Simulation summary

| Crystal | Space group | Case | Functional | Remark | Result |
|---|---|---|---|---|---|
| orthorhombic TaIrSi | Pnma, No. 62 | scandium dopant on a tantalum site, 1 in every 8 substituted | TM | - | electronic density of states near the Fermi level (within about 0.4 eV) 0.382 states/eV per atom |
| monoclinic Zr$_{2}$Ti$_{6}$Si$_{7}$Ge | Cm, No. 8 | neutral silicon-site vacancy (site 3 of 5), 32-site supercell | r2SCAN | - | electronic density of states near the Fermi level (within about 0.4 eV) 0.501 states/eV per atom |
| rhombohedral YZr$_{3}$Al$_{8}$ | R3m, No. 160 | - | BLYP | - | electronic density of states near the Fermi level (within about 0.4 eV) 0.418 states/eV per atom |
| La6IrCoPt2 | R3 | neutral La-on-Pt antisite (next to 1 Ir and 6 La), 30-atom cell | HSE06 | - | electronic density of states near the Fermi level (within about 0.4 eV) 0.690 states/eV per atom |
| rhombohedral CuAl$_{3}$ | R$\bar{3}$m, No. 166 | - | OFR2 | - | electronic density of states near the Fermi level (within about 0.4 eV) 0.381 states/eV per atom |
| monoclinic RbCuTe$_{3}$ | C2/c, No. 15 | zinc dopant on a copper site, 1 in every 6 substituted | PBEsol | doubtful | electronic density of states near the Fermi level (within about 0.4 eV) 0.378 states/eV per atom |
| tetragonal Ti$_{8}$GaC$_{4}$ | I4/m, No. 87 | neutral oxygen interstitial, 26-site supercell | LDA | - | electronic density of states near the Fermi level (within about 0.4 eV) 0.557 states/eV per atom |
| Ti2InN | P63/mmc | Hf substituting for In, 12.5% Hf | r2SCAN | - | electronic density of states near the Fermi level (within about 0.4 eV) 0.561 states/eV per atom |
| Ge9Si2C | P3m1 | neutral Ge vacancy (site 2 of 9), 48-atom cell | HISS | - | electronic density of states near the Fermi level (within about 0.4 eV) 0.112 states/eV per atom |
| rhombohedral Ta$_{2}$CrRu$_{3}$ | R$\bar{3}$m, No. 166 | - | mBEEF | - | electronic density of states near the Fermi level (within about 0.4 eV) 0.983 states/eV per atom |
| tetragonal CaMnFeSi$_{2}$ | I$\bar{4}$m2, No. 119 | - | LDA | - | electronic density of states near the Fermi level (within about 0.4 eV) 0.659 states/eV per atom; spin polarization near E$_{F}$ -28.01 %; largest atomic spin magnetic moment 2.066 Bohr magnetons |
| orthorhombic Sr$_{2}$GdO$_{4}$ | Pbam, No. 55 | - | PBEsol | - | electronic density of states near the Fermi level (within about 0.4 eV) 0.421 states/eV per atom; spin polarization near E$_{F}$ 93.73 %; largest atomic spin magnetic moment 6.609 Bohr magnetons |